PrZnSbO (No. 129), (101) surface plane, top layer Sb, then ZnO, from the bulk band edges by DFT (r2SCAN) (remark: 4f levels left out) -> ionization potential 4.37 eV